Simulation summary

1. AlInAg$_{2}$Pd$_{2}$Zr$_{2}$ (space group P-4m2), point defect Al$_{\mathrm{Zr}}^{0}$ (14-fold site), 32-atom cell, from the pure elements: r²SCAN+SOC (remark: doubtful: it includes the strain energy of another functional's geometry) formation enthalpy 1.27 eV
2. LuLi$_{3}$Br$_{6}$ (space group C2), point defect V$_{\mathrm{Br}}^{0}$ (site 2 of 3), 30-atom cell: optB88-vdW M$_{tot}$ per cell 1.002 Bohr magnetons, largest single-site spin moment (m$_{max}$) 0.200 Bohr magnetons
3. SnTiPb$_{2}$O$_{6}$ (space group P4/mmm): DFT (r2SCAN) E$_{form}$ -2.07 eV per atom
4. BiAgSrSe$_{3}$ (space group P2$_{1}$/m), (0 1 0)-oriented surface, 8.4 Å film: DFT-LDA (remark: doubtful: it includes the strain energy of another functional's geometry) surface energy 0.60 J/m^2